compound & space group & method & calculated least direct gap by G0W0 with spin-orbit coupling [eV] & calculated excess of the least direct gap over the band gap by G0W0 with spin-orbit coupling [eV] \\
\hline
gamma′-gallium(II) selenide & R$\bar{3}$m, #166 & G0W0 from r²SCAN (with r²SCAN's spin-orbit coupling added) & 2.00 & 0.00 \\